| Formula | Space group | Case | Functional | Remark | Result |
|---|---|---|---|---|---|
| amorphous In-Zn oxide (In:Zn = 5:1) | - | O atom (bonded to 3 In; 3.09 Å from the defect) at interstitial H (charge -1; as a hydroxyl; nearest metals Zn at 2.2 Å, In at 2.3 Å, In at 2.6 Å, In at 2.8 Å and In at 3.4 Å) | DFT (r2SCAN) | such values missed their lab check; a learned potential made the glass; it may ionize in a larger cell; metals trap two of the electrons, and in HSE06 such forms are almost never as stable as charge +1 | quadrupole coupling C_Q of ¹⁷O 5.82 MHz; field-gradient asymmetry η 0.44 |
| Si-site P complexed with H in the vicinity of the interface between SiO2 and basal-plane 4H-SiC | - | interface 1 (SiO2 on the silicon face, (0001), of 4H-SiC), 3.2 Å into the 4H-SiC | hybrid DFT (HSE06) | one site in one model; not checked against measurements | passivation reaction energy (negative if exothermic) exchanging atoms with H2 molecules (Fermi level at mid-gap of 4H-SiC) 2.00 eV |
| W | Im-3m | randomly placed F atoms on W sites, 6.0 per 100 lattice sites | DFT-PBEsol | many defects may have changed form on relaxing | shortest distance from F to the nearest F 2.16 Å; shortest distance from F to the nearest W 2.03 Å; shortest distance from W to the nearest W 2.46 Å |
| wet-etch reaction in which aqueous OH⁻ breaks the Si-Si bond of silicon modeled as a SiH(SiH3)2-SiH3 cluster | - | 2 extra explicit H2O, [etchant] = 1 M, associative pathway | ωB97M-V/C-PCM//B3LYP-D4 | this method missed its lab check; the change with temperature is unreliable | log10 of the Eyring rate per bond in s⁻¹ (80 °C, 1 mol/L of etchant) 6.1 |
| gallium zinc oxide (amorphous, 5 Ga per 1 Zn) | - | Ga atom (bonded to 4 O; 3.32 Å from the defect) at an O vacancy holding one H (charge +1; as H on metal; the missing O was bonded to 3 Ga; nearest metals Ga at 1.7 Å, Ga at 1.8 Å, Ga at 2.6 Å, Ga at 3.3 Å and Ga at 3.4 Å) | HSE06 on r2SCAN geometries | such values missed their lab check; a learned potential made the glass; includes a lasting rearrangement of the glass | quadrupole coupling C_Q of ⁷¹Ga 26.8 MHz |
| short-circuited Ru(0001)/Pca2_1-HfO2(111)/Ru(0001) heterostructure | - | 6 cation planes thick, hcp Ru strained to fit the film, abrupt single-domain model, polarization counted from cubic fluorite, polarized from bottom to top, with one O vacancy just above cation plane 5 from the bottom (by its place in the cubic fluorite), on a site that is fourfold in the bulk, one per 45 Å², neutral cell | r2SCAN+rVV10 | not checked against measurements; includes a slide or shear of the stack | vacancy formation energy (relative to O2 at 0 K, uncorrected) 6.35 eV |
| inward diffusion of N at the Al/Ru-terminated RuAl(110) surface | - | the most weakly bound atom of an adsorbed layer of 5.3 N atoms/nm² (4 per cell), with the others left on the surface, from its most stable site up to 2.15 Å deep to that 2.15 to 4.3 Å deep | BEEF-vdW on rescaled rev-vdW-DF2 geometries | not checked against measurements; not the effective barrier, as the route passes a lower minimum that would trap the atom | energy of the saddle point relative to the starting site (without zero-point energy) 1.89 eV |
| α-Al2O3 | - | Ag dopant on an Al site (AgAl), charge -1, spin 1/2, about C1 symmetry, nucleus: Ag with 6 O at 2.02 to 2.31 Å, part of the defect and with the most spin | PBEsol on HSE06 geometries | transition-metal guests' couplings missed their lab check; the orbital term is left out, and may be large | isotropic ¹⁰⁷Ag hyperfine coupling a 49.9 MHz; axial ¹⁰⁷Ag hyperfine coupling b (A∥ = a + 2b) -31.1 MHz |
| V_O carrying 2 extra H atoms near the interface of HfO2/SiO2 on a Si0.75Ge0.25(001) substrate strained to Si | - | in amorphous SiO2, 2.8 Å from interface 1, where SiO2 meets the top (001) surface of Si0.75Ge0.25 | DFT (r2SCAN) | one site in one model; shallow levels aren't counted | stable charge across the gap of Si0.75Ge0.25 0.00 e |
| acid hydrolysis of the Si–N bond in the silicon nitride cluster model Si(OH)3-NHSi(NH2)3 by H3O⁺ in aqueous solution | - | 3 extra explicit H2O, [etchant] = 1 M, associative pathway | B3LYP-D4/C-PCM | this method missed its lab check; ωB97M-V's Si-N barriers are far below those from measured etch rates | Gibbs energy rise at 25 °C (between the two points that set ωB97M-V's barrier) 67.6 kJ/mol |
| Si-terminated TaSi2(10-12) surface with one Si atom at 4.2 Å depth replaced by H | - | vacancy formation included, H at the side of the vacancy | rev-vdW-DF2 | this method missed its lab check on pure metals | substitution energy (H taken from gaseous ½ H2, Si returned to solid Si) 2.37 eV |
| monoclinic Ga2O3 | - | complex formed by the Ga self-interstitial and a Mg dopant on a Ga site (Ga_i–Mg_Ga), charge 0, on the Ga site with 6 O at 1.94 to 2.08 Å, atom: Ga with 3 O at 1.79 to 1.94 Å, 1 Ga at 2.22 Å and 1 Mg at 2.56 Å, part of the defect | r2SCAN ΔSCF | such values missed their lab check, which had only other elements | core-level Ga 2p binding-energy shift (relative to the mean over Ga's sites in the perfect crystal) -0.63 eV; initial-state part of the Ga 2p shift (relative to the mean over Ga's sites in the perfect crystal) 0.07 eV; final-state (screening) part of the Ga 2p shift (relative to the mean over Ga's sites in the perfect crystal) -0.70 eV |
| an As vacancy with added F near the interface of Al2O3 on cation-terminated In0.5Ga0.5As(001) | - | 4.9 Å into the In0.5Ga0.5As from interface 1, the upper cation-terminated (001) face of In0.5Ga0.5As against Al2O3 | TASK | one site in one model; a metastable level in HSE06; includes a wider rearrangement of the stack; the same calculation in HSE06 missed its lab check | transition level above valence band of In0.5Ga0.5As (+2/+1) 0.51 eV |
| Ni-Al compound Ni2Al3 | P-3m1, #164 | random substitution of nickel by fluorine, 15% of Ni sites, equivalent to 6.0 per 100 total lattice sites | LDA on PBEsol geometries | many defects may have changed form on relaxing | density of states at the Fermi level 0.26 states/(eV atom) |
| Si₂=N• dangling bond with added H near the polar-face Si3N4/Al0.25Ga0.75N interface | - | 2.6 Å deep in a-Si3N4 on N-face Al0.25Ga0.75N (000-1), interface 2 | hybrid DFT (HSE06) | one site in one model; a lower structure may be missing; the defect moves or rebonds away from this site; not checked against measurements | binding energy (positive if bound) relative to interstitial H 5.7 Å into the amorphous Si3N4 (Fermi level at the CBM of Al0.25Ga0.75N) -0.34 eV |
| hafnium zirconium oxide (HfZrO4) | Pc, #7 | complex formed by a W dopant on a Hf site and a Ga dopant on a Hf site (WHf–GaHf), polar orthorhombic phase, Hf and Zr in alternate (001) planes, charge -2, spin 3/2, about C1 symmetry, nucleus: O with 1 Hf at 2.03 Å and 2 Zr at 2.03 to 2.15 Å, 2.86 Å from the atom with the most spin | DD-PBE0 on HSE06 geometries | - | isotropic ¹⁷O hyperfine coupling a -8.59 MHz; axial ¹⁷O hyperfine coupling b (A∥ = a + 2b) -0.92 MHz; quadrupole coupling eQVzz/h of ¹⁷O 0.83 MHz; net spin on the atom (in its Voronoi cell) 0.035 electrons |
| adsorbed MoO2Cl on Si-terminated Mo3Si(110) carrying 11.8 pre-adsorbed O per nm² | - | surface cell area 1.35 nm² | rev-vdW-DF2 | this method missed its lab check on clean surfaces; the surface itself rearranges; the layer rearranges into a higher form than its reference, and a lower one may exist; the layer has a lower arrangement that the search missed; the clean surface was searched harder than the layer | change in adsorption energy from the clean surface (positive if weaker) 0.52 eV |
| Al on Ga's site with added H near the interface of amorphous SiO2 on β-Ga2O3(-201) | - | 2.5 Å into the β-Ga2O3 from interface 1 | hybrid DFT (HSE06) | one site in one model; involves a charge at which the stack's own anions bond to each other; its depth differs with its charge; this method missed its lab check | transition level above valence band of β-Ga2O3 (+3/+1) 0.88 eV |
| a-InGaZnO (In:Ga:Zn = 1:4:1) | - | Ga atom (with a share of the trapped electrons; neighbours O at 1.92, 2.01, 2.04 and 2.11 Å; nearest metal Zn at 2.73 Å; 1.56 Å from the defect) at an O vacancy (charge 0; the missing O was bonded to 2 Ga and 1 Zn; nearest metals Ga at 1.6 Å, Zn at 1.7 Å, Ga at 2.2 Å, Ga at 2.6 Å and In at 3.3 Å) | DFT (r2SCAN) | such values missed their lab check; a learned potential made the glass | quadrupole coupling C_Q of ⁷¹Ga -15.9 MHz; field-gradient asymmetry η 0.44 |
| α-quartz GeO2 | P3121, #152 | Y dopant on a Ge site (YGe), charge +1, spin 1, about C1 symmetry, nucleus: O with 2 Ge at 1.75 to 1.76 Å, 5.36 Å from the atom with the most spin | PBEsol on HSE06 geometries | a lower, rearranged state exists; the ground state is unsure | isotropic ¹⁷O hyperfine coupling a -6.96 MHz; axial ¹⁷O hyperfine coupling b (A∥ = a + 2b) -2.95 MHz; quadrupole coupling eQVzz/h of ¹⁷O -7.04 MHz; net spin on the atom (in its Voronoi cell) 0.036 electrons |
| a single W adatom at an A step (with a square microfacet) of Rh(111) | - | - | transition-state theory on RPBE with PBEsol's prefactor | the same calculation in r2SCAN+rVV10 missed its lab check on barriers; the adatom is metastable, as it's lower once it enters or rearranges the surface | rate per path of hopping on the terrace (25 °C) 310000 s⁻¹; rate per path of hopping on the terrace (100 °C) 7.7e+06 s⁻¹; rate per path of hopping on the terrace (250 °C) 3e+08 s⁻¹; rate per path of hopping on the terrace (400 °C) 2.3e+09 s⁻¹ |
| β-Si3N4 | - | Cd dopant on a Si site (CdSi), charge -1, spin 1/2, about Cs symmetry, nucleus: Cd with 4 N at 2.04 to 2.14 Å, part of the defect, 2.14 Å from the atom with the most spin | hybrid DFT (HSE06) | the isotropic part lacks core polarization | isotropic ¹¹¹Cd hyperfine coupling a 65.9 MHz; axial ¹¹¹Cd hyperfine coupling b (A∥ = a + 2b) 4.49 MHz |
| hydroxyl-covered m-HfO2(-111) with terminal OH at 2.3/nm², bridging OH at 2.3/nm² and H2O at 2.3/nm² | - | surface O atom (bonded to H and 3 Hf; donating an H bond to O; 1.4 Å below the adsorbate-free surface's top heavy atom) beside reacted hexafluoroacetylacetone (enol) (split into C5HF6O2 (on Hf) and H (on O)), surface concentration Γ = 0.76 nm⁻² | r2SCAN+rVV10 | other products may be lower | bond length O-H 1.00 Å; shortest bond length O-Hf 2.14 Å; longest bond length O-Hf 2.36 Å; hydrogen-bond length from H to its acceptor (donated to O) 1.56 Å |
| outward diffusion of F at the Co/Si-terminated CoSi2(110) surface | - | the most weakly bound atom of an adsorbed layer of 4.9 F atoms/nm² (4 per cell), with the others left on the surface, from its most stable site up to 2.15 Å deep to that on the surface | BEEF-vdW on rescaled rev-vdW-DF2 geometries | not checked against measurements; metastable, as a structure with a displaced host atom lies over 1 eV lower; not the effective barrier, as the route passes a lower minimum that would trap the atom | energy of the saddle point relative to the starting site (without zero-point energy) 0.50 eV |